Computed values

a free-standing (011) film of 3 cation layers cut from antipolar orthorhombic (Pbca) ZrO2, indexed on a 10.1 × 5.3 × 5.1 Å cell, bare | r2SCAN+rVV10 (remark: this method missed its lab check; the film left that phase as it relaxed, and what it became depends on the search) | interlayer relaxation between cation layers 1 and 2 relative to the bulk (numbered from the surface, averaged over both faces): -13.5 %
vacuum-separated Hf0.5Zr0.5O2 (001) slab containing 6 cation planes and constructed from the antipolar orthorhombic structure (space group Pbca), hkl for a 10.0 × 5.2 × 5.1 Å cell, Hf/Zr planes alternating, 2 × (O → NH) per face per 53 Å² | r2SCAN+rVV10 (remark: not checked against measurements) | interlayer relaxation between cation layers 1 and 2 relative to the bulk (numbered from the surface, averaged over both faces): -2.2 % | interlayer relaxation between cation layers 2 and 3 relative to the bulk (numbered from the surface, averaged over both faces): 0.3 % | interlayer relaxation between cation layers 3 and 4 relative to the bulk (numbered from the surface, averaged over both faces): 0.1 %